According to GGA-PBEsol, Hf3VAlSi3 (hafnium vanadium aluminum silicide) (space group Pm, no. 6) (+2.4% uniaxial strain along [010]) has an average volume per atom of 16.4 Å3/atom.
At the PET-MAD-S 1.6 (machine-learned potential) level, InGaN2 (space group Pmc21) (+1.5% uniaxial strain along [010]) shows an average volume per atom of 13.4 Å3/atom.